the Ni-Rh-Cu compound Ni₄Rh₅Cu (P4/mmm, #123) was studied in r2SCAN (remark: doubtful: a missing or small moment may come from starting with too little spin, or none), where its density of states within about 0.2 eV of the Fermi energy equals 1.408 states/eV per atom.

Within LDA, Ni3In2Bi (P6/mmm) is found to have a density of states within about 0.2 eV of the Fermi energy of 0.659 states/eV per atom.

Within WC, the Rh-Pd-Zn compound RhPd₄Zn₅ (P4/mmm, #123) is found to have a density of states within about 0.2 eV of the Fermi energy of 0.276 states/eV per atom.

Within r²SCAN+rVV10, SiSnTe₃ (P3̄1m, #162) (-0.75% equibiaxial strain in (0001)) is found to have a density of states within about 0.2 eV of the Fermi energy of 0.368 states/eV per atom, a strain-induced change in total energy of 0.814 meV per atom and a ⟨σ∥⟩ (tension positive) of -0.574 GPa.